DFT results

Task: estimate the DFT-r2SCAN result for Mo₄B (P4̄m2).
Answer: crystal density 9.71 g/cm^3, formation energy with respect to competing phases 4 meV/atom, cohesive energy (E_coh) 5.95 eV atom⁻¹ and electronic density of states at the Fermi level N(EF) 0.47 per eV per atom

Task: estimate the r2SCAN+U result for GaTi₃O₆ (I4̄2d).
Answer: crystal density 4.42 g/cm^3 and formation energy with respect to competing phases 111 meV/atom

Q: What does DFT-PBEsol give for SrScO (P2/m)?
A: The crystal density is 3.24 g/cm^3 and the electronic density of states at the Fermi level N(EF) is 0.70 per eV per atom.

Q: What does r2SCAN+rVV10 give for BiAlRuTe₅ (Pmn2₁)?
A: The crystal density is 6.51 g/cm^3, the formation energy with respect to competing phases is 138 meV/atom and the cohesive energy (E_coh) is 3.45 eV atom⁻¹.

Q: What does r2SCAN+U+rVV10 give for BaNi2Fe8O13(TeO3)2 (R3)?
A: The crystal density is 5.24 g/cm^3 and the formation energy with respect to competing phases is 55 meV/atom.

Q: What does DFT-r2SCAN give for Sc4B3Bi (Cmmm)?
A: The crystal density is 4.92 g/cm^3, the formation energy with respect to competing phases is 380 meV/atom, the cohesive energy (E_coh) is 5.00 eV atom⁻¹ and the electronic density of states at the Fermi level N(EF) is 0.51 per eV per atom.

Task: estimate the r2SCAN+rVV10 result for Hf2PNSe (R-3m).
Answer: crystal density 8.79 g/cm^3, formation energy with respect to competing phases 44 meV/atom, cohesive energy (E_coh) 6.49 eV atom⁻¹ and electronic density of states at the Fermi level N(EF) 0.09 per eV per atom

Task: estimate the DFT-r2SCAN result for Au₂RuO₅ (P2₁/c).
Answer: crystal density 9.80 g/cm^3, formation energy with respect to competing phases 56 meV/atom, cohesive energy (E_coh) 3.90 eV atom⁻¹ and electronic density of states at the Fermi level N(EF) 0.12 per eV per atom